First-principles data

We ran PBEsol+DMFT at 600 K with a fixed double counting, paramagnetic on Fe₃GaSi₂ in P3̄m1, #164 (double counting: fixed, bands: pbesol, kelvin: 600) and found that its paramagnet's gap by DMFT is 0.0 eV, its mass enhancement by DMFT is 1.33, its electronic heat capacity coefficient γ by DMFT, per formula unit is 10.8 mJ/(mol K²), its paramagnet's largest lasting local moment along one axis by DMFT is 0.14 μB and its largest instantaneous local moment along one axis by DMFT is 1.60 μB.

We ran r2SCAN+DMFT at 600 K with a fixed double counting, paramagnetic on ScCo₂Si₂ in I4/mmm, #139 and found that its paramagnet's gap by DMFT is 0.0 eV, its mass enhancement by DMFT is 1.16, its electronic heat capacity coefficient γ by DMFT, per formula unit is 5.8 mJ/(mol K²), its largest instantaneous local moment along one axis by DMFT is 1.31 μB and its paramagnet's largest lasting local moment along one axis by DMFT is 0.04 μB.

When V₃GaC in Cmcm, #63 is calculated with r2SCAN+DMFT at 600 K with a fixed double counting, paramagnetic, the paramagnet's gap by DMFT is 0.0 eV, the mass enhancement by DMFT is 1.24, the electronic heat capacity coefficient γ by DMFT, per formula unit is 7.1 mJ/(mol K²), the largest instantaneous local moment along one axis by DMFT is 1.80 μB and the paramagnet's largest lasting local moment along one axis by DMFT is 0.12 μB.

When full-Heusler Co₂FeSi (double counting: fixed, bands: r2scan, kelvin: 600) is calculated with r2SCAN+DMFT at 600 K with a fixed double counting, paramagnetic, the paramagnet's gap by DMFT is 0.0 eV, the paramagnet's largest lasting local moment along one axis by DMFT is 2.47 μB and the largest instantaneous local moment along one axis by DMFT is 2.70 μB.

We ran r2SCAN+DMFT at 600 K with a fixed double counting, paramagnetic on TaMoCo₆ in P6̄m2, #187 (double counting: fixed, kelvin: 600) and found that its paramagnet's gap by DMFT is 0.0 eV and its mass enhancement by DMFT is 1.49.

When ReCo₂ in Fd3̄m, #227 (double counting: fixed, bands: r2scan, kelvin: 600) is calculated with r2SCAN+DMFT at 600 K with a fixed double counting, paramagnetic, the paramagnet's gap by DMFT is 0.0 eV, the mass enhancement by DMFT is 1.42, the electronic heat capacity coefficient γ by DMFT, per formula unit is 17.5 mJ/(mol K²), the lasting local moment by DMFT is 0.31 μB and the instantaneous local moment by DMFT is 1.472 μB.

We ran r2SCAN+DMFT at 600 K with a fixed double counting, paramagnetic on Y₃Ni₂Zn₉ in Immm, #71 and found that its paramagnet's gap by DMFT is 0.0 eV, its mass enhancement by DMFT is 1.05, its electronic heat capacity coefficient γ by DMFT, per formula unit is 22.8 mJ/(mol K²), its largest instantaneous local moment along one axis by DMFT is 0.93 μB and its paramagnet's largest lasting local moment along one axis by DMFT is 0.05 μB.

When Co₂₁In₂B₆ in Fm3̄m, #225 is calculated with r2SCAN+DMFT at 600 K with a fixed double counting, paramagnetic, the paramagnet's gap by DMFT is 0.0 eV, the largest instantaneous local moment along one axis by DMFT is 1.58 μB and the paramagnet's largest lasting local moment along one axis by DMFT is 0.53 μB.

We ran PBEsol+DMFT at 600 K with a fixed double counting, paramagnetic on Nb6PtIn in Pm-3 and found that its paramagnet's gap by DMFT is 0.0 eV, its mass enhancement by DMFT is 1.13, its electronic heat capacity coefficient γ by DMFT, per formula unit is 37.6 mJ/(mol K²), its instantaneous local moment by DMFT is 1.744 μB and its lasting local moment by DMFT is 0.17 μB.

We ran r2SCAN+DMFT at 600 K with a fixed double counting, paramagnetic on Tm4Mn4Sn7 in I4/mmm (remark: 4f levels left out; 4f moments left out) and found that its paramagnet's gap by DMFT is 0.0 eV, its largest instantaneous local moment along one axis by DMFT is 3.45 μB and its paramagnet's largest lasting local moment along one axis by DMFT is 3.22 μB.

We ran PBEsol+DMFT at 600 K with a fixed double counting, paramagnetic on MnAlB in Cmcm, #63 (double counting: fixed, bands: pbesol, kelvin: 600) and found that its paramagnet's gap by DMFT is 0.0 eV, its mass enhancement by DMFT is 2.80, its electronic heat capacity coefficient γ by DMFT, per formula unit is 25.6 mJ/(mol K²), its paramagnet's largest lasting local moment along one axis by DMFT is 1.10 μB and its largest instantaneous local moment along one axis by DMFT is 2.16 μB.

When NdFe₄Al₈ in I4/mmm, #139 is calculated with r2SCAN+DMFT at 600 K with a fixed double counting, paramagnetic (remark: 4f levels left out; 4f moments left out), the paramagnet's gap by DMFT is 0.0 eV, the instantaneous local moment by DMFT is 1.919 μB and the lasting local moment by DMFT is 1.00 μB.

When MnCo6Al5 in Cmmm is calculated with r2SCAN+DMFT at 600 K with a fixed double counting, paramagnetic, the paramagnet's gap by DMFT is 0.0 eV, the largest instantaneous local moment along one axis by DMFT is 3.54 μB and the paramagnet's largest lasting local moment along one axis by DMFT is 3.34 μB.

When Ni₃Rh₄ in I4/mmm, #139 (double counting: fixed, kelvin: 600) is calculated with r2SCAN+DMFT at 600 K with a fixed double counting, paramagnetic, the paramagnet's gap by DMFT is 0.0 eV and the mass enhancement by DMFT is 1.47.

When Ti₄GaC₂ in Cmcm, #63 is calculated with r2SCAN+DMFT at 600 K with a fixed double counting, paramagnetic, the paramagnet's gap by DMFT is 0.0 eV, the mass enhancement by DMFT is 1.14, the electronic heat capacity coefficient γ by DMFT, per formula unit is 9.6 mJ/(mol K²), the largest instantaneous local moment along one axis by DMFT is 1.55 μB and the paramagnet's largest lasting local moment along one axis by DMFT is 0.11 μB.

When LaCoAl4 in Pmma is calculated with r2SCAN+DMFT at 600 K with a fixed double counting, paramagnetic, the paramagnet's gap by DMFT is 0.0 eV, the mass enhancement by DMFT is 1.07, the largest instantaneous local moment along one axis by DMFT is 1.29 μB and the paramagnet's largest lasting local moment along one axis by DMFT is 0.05 μB.